Computed values

InWO4 in Cmmm was studied in HSE06 hybrid DFT, where its MFP below which phonons contribute 50% of κ_lat at 300 K (HSE06, BTE) equals 41.9 nm, its relative contribution of four-phonon processes to the scattering of heat-carrying modes at 300 K, from the Boltzmann transport equation with HSE06 equals 5.5 % and its κL enhancement of the isotopically pure crystal over natural abundance at 300 K in HSE06 equals 0.5 %. orthorhombic SnBi2S4 in Pnma (gap: own, wavelength: 365, period: 100, width: 30, height: 150) was studied in r2SCAN with the gap of VASP's r2SCAN, with independent particles, where its optical constant n of the film at a wavelength of 365 nm equals 3.75 and its imaginary part of the film's refractive index at 365 nm equals 2.69. The (10-11) surface of LuBi in P-6m2 was studied in r2SCAN meta-GGA, where its γ_surf equals 0.71 J m⁻². In6WO12 in R-3 was studied in r2SCAN meta-GGA, where its κph,a (300 K, r2SCAN BTE) equals 3.23 W/m·K, its phonon thermal conductivity along b at 300 K from r²SCAN Boltzmann transport calculations equals 3.23 W/m·K, its c-axis lattice thermal conductivity at 300 K from the Boltzmann transport equation with r2SCAN equals 4.06 W/m·K, its thermal-conductivity-weighted median phonon mean free path at 300 K from r2SCAN BTE calculations equals 37.0 nm, its directionally averaged lattice thermal conductivity κl at 300 K for a monoisotopic composition (Peierls–Boltzmann equation, r2SCAN) equals 3.51 W/m·K and its four-phonon scattering rate of heat-carrying phonons normalized to their total rate at 300 K (Boltzmann equation, r2SCAN functional) equals 7.1 %. Within revTPSS, rhombohedral Al2Fe5W in R-3m is found to have a D_calc of 9.27 g cm⁻³ and a Fermi-level density of states of 0.48 per eV per atom. Within r2SCAN meta-GGA, rhombohedral MgSi2C2 in R-3m (temperature: 300) is found to have a κL along the highest-κ direction at 300 K (r2SCAN, BTE) of 61.94 W/m·K, a directionally averaged lattice thermal conductivity κl at 300 K for a monoisotopic composition (Peierls–Boltzmann equation, r2SCAN) of 60.87 W/m·K, a four-phonon scattering rate of heat-carrying phonons normalized to their total rate at 300 K (Boltzmann equation, r2SCAN functional) of 8.0 %, a thermal-conductivity-weighted median phonon mean free path at 300 K from r2SCAN BTE calculations of 45.9 nm, a κph,a (300 K, r2SCAN BTE) of 61.94 W/m·K and a phonon thermal conductivity along b at 300 K from r²SCAN Boltzmann transport calculations of 61.94 W/m·K. Within r2SCAN+rVV10, SrSn2P2 in R-3m is found to have a V/N of 25.7 Å³/atom. Within Boltzmann equation in r2SCAN+rVV10, AlSi4C4N in R3m (temperature: 300, grain: 20) is found to have a directionally averaged lattice thermal conductivity κL at 300 K from the r2SCAN phonon BTE of 260.84 W/m·K, a lattice contribution to the thermal conductivity along the least conducting axis at 300 K, calculated by solving the BTE with the r²SCAN functional of 204.17 W/m·K, a highest-to-lowest directional ratio of lattice thermal conductivity κl at 300 K obtained by solving the BTE with r2SCAN force constants of 1.42, a mean phonon Γ/ω at 300 K (r2SCAN BTE) of 0.15 % and an orientationally averaged lattice contribution to the thermal conductivity for a crystallite size of 20 nm at 300 K (vdW-corrected r2SCAN) of 29.44 W/m·K. Within HSE06 hybrid DFT, trigonal dithallium oxide in P-3m1 is found to have an assured hole Fermi surface complexity factor (HSE06) of 19.9, an assured hole density-of-states effective mass (HSE06) of 1.81 m₀, an n-type Fermi surface complexity factor Nv*K* from HSE06 of 8.4, a smallest principal electron effective mass (HSE06) of 0.17 m₀, a largest principal electron effective mass (HSE06) of 0.41 m₀ and a minimum same-k energy spacing from the lowest conduction band to the next near the conduction band minimum in HSE06 of 2.3 eV. Tl2MgNiAl10F36 in P-1 was studied in r2SCAN meta-GGA, where its elastic shear modulus equals 57 GPa and its tensile modulus equals 127 GPa. The (10-11) face of hexagonal Rh3BaGe2 in P6/mmm was studied in r2SCAN meta-GGA, where its work function equals 3.75 eV. Within r2SCAN+rVV10, the (10-10) face of trigonal In2CaSbAs in P-3m1 is found to have a γ_surf of 0.68 J m⁻². Within r2SCAN, for the best-conducting or the mean polarisation, W6O15N in Cm is found to have an energy of the lowest-lying plasmon mode for the most conducting or the mean polarization of 2.12 eV. BiSn4PTe4 in Cm (species: O2) was studied in r2SCAN meta-GGA, where its energy released on O2 uptake equals 6.42 eV per molecule and its O2 uptake by weight in the first reaction step equals 4.6 %. The (0001) face of trigonal Sc2SbBr2 in P-3m1 was studied in r2SCAN meta-GGA, where its γ_surf equals 0.02 J m⁻². Within r2SCAN meta-GGA, monoclinic Ni7Fe3Gd2 in C2/m is found to have a bulk modulus B0 of 145 GPa.